Simulation summary

| crystal | symmetry | system | method | remark | activation energy for P-vacancy-mediated diffusion at equilibrium under Mo-rich conditions, referenced to the most stable site [eV] | activation energy for P-vacancy-mediated diffusion at equilibrium under P-rich conditions, referenced to the most stable site [eV] |
|---|---|---|---|---|---|---|
| hexagonal molybdenum phosphide | P-6m2 | solute Pd atoms, Δμ<sub>i</sub> ≤ 0 and vacancy E<sub>f</sub> ≥ 0 as the only bounds on the rich limits, no limits from other compounds | DFT-r2SCAN | this method missed its lab check | 3.57 | 7.81 |